First-principles data

a freestanding (112)-oriented tetragonal HfO<sub>2</sub> (P42/nmc) thin film with a thickness of 8 cation layers (hkl in the 3.6 × 3.6 × 5.2 Å cell setting, 1 HCl/36 Å² adsorbed on each face) was studied in one-shot HSE06 on r2SCAN+rVV10 orbitals and geometries (remark: this method missed its lab check; it may have no barrier to the lower form; sensitive to the arrangement of H; only metastable; the k-mesh can miss a band edge), where its ionization energy (IE) from the bulk VBM to the mean vacuum level of the two faces equals 9.57 eV.